Computed values

Formula & Symmetry & Case & Method & Remark & Result \\
\hline
CaPrGe$_{3}$ & Cmcm & - & r2SCAN & - & incompressibility 62 GPa \\
Co10Sb3 & P63/mmc & - & r2SCAN & - & net magnetic moment μ 1.3 μ_B/atom \\
NiPt$_{2}$Sn$_{6}$ & Immm & - & r2SCAN & - & incompressibility 101 GPa \\
NaAcCrTcO$_{6}$ & Cm & double counting: following, kelvin: 600 & r²SCAN+DMFT at 600 K, paramagnetic & - & energy gap from paramagnetic DMFT 0.0 eV; largest dynamically screened local magnetic moment along a single axis in the paramagnetic phase (DMFT) 2.66 Bohr magnetons; largest DMFT instantaneous local moment m$_{inst}$ along the spin quantisation axis 2.88 Bohr magnetons \\
Zr$_{4}$WMoC$_{2}$N$_{2}$ & Pmma & - & r2SCAN & - & theoretical density 8.67 g/cc; formation energy ΔE$_{cp}$ relative to the most competing phases 23 meV atom⁻¹; cohesive energy (E$_{coh}$) 7.32 eV atom⁻¹; density of states at the Fermi level 0.27 per eV per atom \\
YRu2Si2 & I4/mmm & - & r²SCAN with the RPA's correction & - & average vacancy-set energy with RPA correction 3.15 eV \\
orthorhombic ZnSiN2 & Pna21 & - & DD-r²SCANH with spin-orbit coupling & - & calculated energy gap 5.6 eV \\
Ag$_{2}$Ga$_{2}$TeSe$_{3}$ & C2 & interstitial H atom & r²SCAN+rVV10, against HSE06's band edges & - & ionisation energy of the defect's deepest level with respect to the closer band edge 0.37 eV; donor ionization energy 0.37 eV; acceptor level position above E$_{v}$ 1.00 eV; ΔE$_{form}$(H_i, q = +1) at the VBM 0.88 eV \\
Sc$_{4}$SiTe$_{3}$ (011) & P2/c & - & r2SCAN & - & surface formation energy 0.7 J m⁻² \\
RbPaAs2 & R-3m & - & r2SCAN & - & volume per atom 32 Å3/atom \\
ZnHfN$_{2}$ (11$\bar{2}$0) & P3m1 & atoms: as cut, against: water & r²SCAN+rVV10 & - & semilocal ionization energy 4.75 eV; electron affinity (semilocal DFT) 2.13 eV \\
Ta$_{2}$B & I4/m & temperature: 1500 & PET-MAD corrected by r²SCAN, by classical dynamics & - & average linear CTE (300–1500 K, MD with a DFT-corrected MLIP) 6.7 ppm/K \\
Sc$_{6}$GeS$_{5}$ & P6$_{3}$22 & - & PBEsol & - & shear modulus 68 GPa; E 167 GPa \\
AlF$_{3}$ & Pm$\bar{3}$m & - & r2SCAN & - & STH binding energy 1.37 eV; depth of the hole polaron level 3.48 eV \\
Hf$_{2}$ZrSi$_{2}$ (210) & P4/mbm & - & r2SCAN & - & surface formation energy 2.3 J m⁻² \\
HgTiTe$_{2}$ & P6$_{3}$/mmc & - & r2SCAN & with spin-orbit coupling & formation energy ΔE$_{cp}$ relative to the most competing phases 41 meV atom⁻¹ \\